At the RPBE + defect scattering theory level, a substitutional cadmium dopant in Ta (elemental tantalum) in Im3̄m shows a Δρ0/c in the dilute limit of 5.38 μΩ cm per at.%. According to r2SCAN + one-dimensional multiphonon theory with HSE06 coupling, carbon on the oxygen site in beta-gallium sesquioxide in C2/m (at the O site with 3 Ga neighbors (average distance 1.91 Å), spin moment 1 μB in the +3 charge state and 0 μB in the +2 charge state, with the +2 charge state in a metastable structure) (remark: it has rearranged away from the named sites; one charge is never the lowest (negative U); a lower electronic state was found; the host also self-traps holes; the repulsion is overstated; such values missed their lab check badly, and real capture can be far faster) has a σp (direct multiphonon, 300 K, q = +2) of 1.9e-22 cm². According to PBEsol on rescaled r2SCAN geometries, the complex of two titanium atoms replacing two ruthenium atoms in Ru (elemental ruthenium) in P6₃/mmc (supercell size: 96 sites) (remark: the same calculation in r2SCAN missed its lab check on indium's pairs in Cu and Ag) has an E_bind for the most energetically favourable geometry found (positive if bound) of -0.005 eV. According to HSE06 on r2SCAN geometries, a Ga atom (bonded to 4 O at 1.80 to 1.87 Å) in amorphous In-Ga-Zn oxide (In:Ga:Zn = 1:1:4) (defect-free, quenched sample 3) (remark: such values missed their lab check; a learned potential made the glass) has a C_Q(⁷¹Ga) of -18.1 MHz. According to optB88-vdW//rev-vdW-DF2, MoCl5 adsorbed on Mo(321) precovered with 10.8 H per nm² (1.11 nm² cell) (remark: the same calculation in rev-vdW-DF2 missed its lab check on clean surfaces; the layer rearranges into a higher form than its reference, and a lower one may exist; it may split as it lands) has an E_ads (negative if bound) of -4.65 eV. At the PBE0-D3(BJ)//ωB97X-D3(BJ) level, dissociative electron attachment to gas-phase Co(CO)₂(NO)(PH₃) producing Co(CO)₂(NO)⁻ and PH₃ (remark: not checked against measurements) shows a minimum energy thermochemically required for the reaction at 0 K of -0.52 eV. At the HISS level, oxygen vacancy (V_O) close to the interface between amorphous HfO₂ and amorphous In₂O₃ (distance to interface 2 = 0.7 Å, in a-HfO₂, neighbors 2 × Hf, 2 × In, EF − E_VBM(a-In₂O₃) = 0, μ from the O₂ molecule) (remark: one site in one model; not checked against measurements) shows an E_form(q = 0) of 5.55 eV. According to DFT-HSE06, a substitutional gold dopant complexed with interstitial hydrogen in diamond cubic elemental silicon (charge +1, spin 1/2, about C1 symmetry, nucleus: Au with 1 H at 1.73 Å and 4 Si at 2.36 to 2.60 Å, part of the defect, 2.49 Å from the atom with the most spin) (remark: transition-metal guests' couplings missed their lab check; rough, as it's sensitive to the k-mesh) has a ¹⁹⁷Au Fermi contact term a_iso of -31.5 MHz and an axial hyperfine constant b of the ¹⁹⁷Au nucleus (where A∥ = a + 2b) of 18.1 MHz. At the RPBE//rev-vdW-DF2 level, acetylacetonate transfer from adsorbed Al(CH₃CH(CH₂)CH₃)(acac) to the Al/Ir-terminated IrAl(110) surface leaving adsorbed Al(CH₃CH(CH₂)CH₃) (acac: acetylacetonate) (remark: the saddle has no imaginary mode on a rigid slab; the surface itself rearranges) shows an activation barrier relative to the adsorbed reactant of 1.25 eV. According to transition-state theory on optB88-vdW//r2SCAN+rVV10 (no better than guessing on published processes), the initial uptake of tricarbonyl(trimethylenemethane)ruthenium after the inhibitor benzaldehyde (100 Pa; a layer with a one-molecule gap in each cell wherever it stays) on clean Ru(0001) compared with amorphous SiO₂ with an OH density of 4.1 nm⁻² (under 10 Pa of precursor) (remark: r2SCAN+rVV10 missed its lab check on sticking probabilities; first steps on ideal surfaces, not a film's selectivity; one patch of a glass that a learned potential made; the limits are for a further step that takes 1 s or no time; the reference surface relaxed to a lower form; the slab has a lower form; this approach missed its lab check on selectivity; uptake on Ru(0001) may be too high) has a lower bound on the orders of magnitude by which uptake is faster on Ru(0001) than on SiO₂ at 250 °C of 1.0, a lower bound on the orders of magnitude by which uptake is faster on Ru(0001) than on SiO₂ at 350 °C of 0.9, an orders of magnitude by which uptake on Ru(0001) is faster than on SiO₂ at 250 °C, upper limit of 3.3 and an orders of magnitude by which uptake on Ru(0001) is faster than on SiO₂ at 350 °C, upper limit of 4.8. According to DFT-PBEsol, Al₂NiSc in Cmcm (structure optimized with r2SCAN, axes chosen so that b > c > a) has a mean Fermi velocity vF of 4.91 ×10⁵ m/s. At the r2SCAN+rVV10 level, Hf(OMe)4 adsorbed on hydroxylated monoclinic HfO2(-111), with 2.3 terminal OH and 2.3 bridging OH per nm² (undissociated, 0.76 molecules/nm²) (remark: a bond of the surface opens) shows an E_def,surf of 2.57 eV, an E(adsorbate in adsorbed geometry) − E(relaxed free adsorbate) of 3.65 eV, a ΔE_int of the deformed adsorbate and slab of -10.49 eV and an E_ads,nl (nonlocal dispersion part of the adsorption energy) of -0.83 eV. At the DFT (LDA) level, boron and lutetium co-doped AlN, rocksalt phase, at 8.33% and 8.33% of the cation sites, respectively (zero stress, one Al₄₀B₄Lu₄N₄₈ special quasirandom structure (SQS)) (remark: the same calculation in r2SCAN+rVV10 missed its lab check) shows an energy relative to the wurtzite phase of 239.9 meV per formula unit. At the one-shot HSE06 on r2SCAN+rVV10 orbitals and geometries level, a free-standing θ-Al₂O₃(001) slab (C2/m) with 6 cation layers (orientation referred to a 11.8 Å × 2.9 Å × 5.6 Å cell, 2×1 periodic cell, after adsorption of 2 H₂O per 34 Å² on each face) (remark: this method missed its lab check; sensitive to the arrangement of H; the k-mesh can miss a band edge) shows an ionisation potential from the bulk valence band maximum averaged over the two faces of 7.79 eV. According to DFT-r2SCAN, a suspended (112̄0)-oriented film, 1.78 nm in thickness, of Os (osmium) in P6₃/mmc (13 monolayers, 300 K, transport along [0001], projected onto atomic spheres) (remark: the relaxation wasn't fully converged; magnetic here, unlike the bulk, perhaps spuriously; functionals differ widely on its moments) has a proportion of the total ballistic conductance G_bal in atomic plane 7, counting from the top of 6.7 %. According to r2SCAN with semicore states, an O atom (bonded to 2 Ga and 1 Zn at 1.84 to 1.97 Å) in a-InGaZnO₄ (cooling rate 3 K/ps) (defect-free, melt-quenched sample 5) (remark: such values missed their lab check; a learned potential made the glass) has a nuclear quadrupole coupling constant C_Q of ¹⁷O of -4.98 MHz.